Simulation summary

r2SCAN run on MnAg3Au4 [I4/mmm] finished: interband ε2 (3 eV) = 7.8, interband ε2 (5 eV) = 4.7
r²SCAN+rVV10 run on Y8CuTe4Se3 [R-3m] finished: interband ε2 (3 eV) = 5.1, interband ε2 (5 eV) = 8.7
r2SCAN run on Pd12P5 [I4/m] finished: interband ε2 (3 eV) = 12, interband ε2 (5 eV) = 7.3
r2SCAN run on ScAu3 [Pmmn] finished: interband ε2 (3 eV) = 11, interband ε2 (5 eV) = 9.1
r2SCAN run on ScRu2RhGa4 [R-3m] finished: interband ε2 (3 eV) = 13, interband ε2 (5 eV) = 11
r2SCAN run on TaVW6 [P4/mmm] finished: interband ε2 (0.5 eV) = 32, interband ε2 (0.75 eV) = 31, interband ε2 (1 eV) = 31, interband ε2 (1.25 eV) = 32, interband ε2 (1.5 eV) = 30, interband ε2 (2 eV) = 23
r2SCAN run on Y2IrP [Amm2] finished: interband ε2 (0.5 eV) = 17, interband ε2 (0.75 eV) = 29, interband ε2 (1 eV) = 31, interband ε2 (1.25 eV) = 25, interband ε2 (1.5 eV) = 16, interband ε2 (2 eV) = 18
r2SCAN run on Cu6ZnGe [P-6m2] finished: interband ε2 (0.5 eV) = 83, interband ε2 (0.75 eV) = 84, interband ε2 (1 eV) = 44, interband ε2 (1.25 eV) = 20, interband ε2 (1.5 eV) = 11, interband ε2 (2 eV) = 9.2
r2SCAN run on SrPt2P2 [P4/nmm] finished: interband ε2 (3 eV) = 7.2, interband ε2 (5 eV) = 7.0
r2SCAN run on Mg2NiPt [Cmmm] finished: interband ε2 (3 eV) = 8.2, interband ε2 (5 eV) = 4.8
r2SCAN run on CaIn [Cmmm] finished: interband ε2 (0.5 eV) = 30, interband ε2 (0.75 eV) = 22, interband ε2 (1 eV) = 40, interband ε2 (1.25 eV) = 23, interband ε2 (1.5 eV) = 18, interband ε2 (2 eV) = 13
r2SCAN run on Ca2GaSn4 [I4/mmm] finished: interband ε2 (0.5 eV) = 104, interband ε2 (0.75 eV) = 69, interband ε2 (1 eV) = 46, interband ε2 (1.25 eV) = 36, interband ε2 (1.5 eV) = 30, interband ε2 (2 eV) = 14
r2SCAN run on LaCoPN [P4/nmm] finished: interband ε2 (3 eV) = 9.5, interband ε2 (5 eV) = 6.6
r2SCAN run on Mg3Ag8 [C2/m] finished: interband ε2 (0.5 eV) = 68, interband ε2 (0.75 eV) = 25, interband ε2 (1 eV) = 10, interband ε2 (1.25 eV) = 5.9, interband ε2 (1.5 eV) = 3.7, interband ε2 (2 eV) = 1.9
r2SCAN run on LaMg4Ru [Pmma] finished: interband ε2 (0.5 eV) = 71, interband ε2 (0.75 eV) = 49, interband ε2 (1 eV) = 32, interband ε2 (1.25 eV) = 26, interband ε2 (1.5 eV) = 23, interband ε2 (2 eV) = 16
r2SCAN run on MgAuZn4 [Cmcm] finished: interband ε2 (0.5 eV) = 140, interband ε2 (0.75 eV) = 82, interband ε2 (1 eV) = 51, interband ε2 (1.25 eV) = 34, interband ε2 (1.5 eV) = 28, interband ε2 (2 eV) = 21
r2SCAN run on AuP3 [Pmmn] finished: interband ε2 (3 eV) = 17, interband ε2 (5 eV) = 7.2
r2SCAN run on HfTaCu2Si4 [P4mm] finished: interband ε2 (3 eV) = 19, interband ε2 (5 eV) = 14
r2SCAN run on Ag5Au2Zn5 [C2/m] finished: interband ε2 (3 eV) = 9.1, interband ε2 (5 eV) = 3.5
r2SCAN run on ZrCoRuSn [F-43m] finished: interband ε2 (0.5 eV) = 31, interband ε2 (0.75 eV) = 20, interband ε2 (1 eV) = 12, interband ε2 (1.25 eV) = 14, interband ε2 (1.5 eV) = 14, interband ε2 (2 eV) = 11
r2SCAN run on Ba3PtAg [Cmmm] finished: interband ε2 (3 eV) = 5.4, interband ε2 (5 eV) = 3.6
r2SCAN run on Ca3Pt4Ga2 [C2/m] finished: interband ε2 (0.5 eV) = 71, interband ε2 (0.75 eV) = 50, interband ε2 (1 eV) = 30, interband ε2 (1.25 eV) = 19, interband ε2 (1.5 eV) = 13, interband ε2 (2 eV) = 9.0
r2SCAN run on YMg7Ag5 [Imm2] finished: interband ε2 (3 eV) = 8.9, interband ε2 (5 eV) = 3.2
r2SCAN run on Ba2SrZn6 [P6/mmm] finished: interband ε2 (3 eV) = 5.0, interband ε2 (5 eV) = 3.7
r²SCAN+rVV10 run on SrAg2Sb2 [P4/nmm] finished: interband ε2 (3 eV) = 16, interband ε2 (5 eV) = 5.9
r2SCAN run on Y2Mg3Rh2 [C2/m] finished: interband ε2 (0.5 eV) = 82, interband ε2 (0.75 eV) = 51, interband ε2 (1 eV) = 29, interband ε2 (1.25 eV) = 22, interband ε2 (1.5 eV) = 19, interband ε2 (2 eV) = 15
r2SCAN run on Sc3Ge2S [Immm] finished: interband ε2 (0.5 eV) = 33, interband ε2 (0.75 eV) = 21, interband ε2 (1 eV) = 14, interband ε2 (1.25 eV) = 16, interband ε2 (1.5 eV) = 15, interband ε2 (2 eV) = 11
r2SCAN run on ZrNiAs2 [P4/nmm] finished: interband ε2 (3 eV) = 12, interband ε2 (5 eV) = 9.3
r2SCAN run on SrPd4BiAs2 [P4/mmm] finished: interband ε2 (3 eV) = 9.1, interband ε2 (5 eV) = 7.1
r2SCAN run on ScZrCu4Ga2 [P-6m2] finished: interband ε2 (3 eV) = 16, interband ε2 (5 eV) = 10
r2SCAN run on RhPt8Ga6 [R-3] finished: interband ε2 (3 eV) = 11, interband ε2 (5 eV) = 7.5
r2SCAN run on Pd7In5 [C2/m] finished: interband ε2 (3 eV) = 7.8, interband ε2 (5 eV) = 6.3